Simulation summary

With rVV10, we obtain for WGeSi (I4mm) a volume of 14.9 Å3/atom.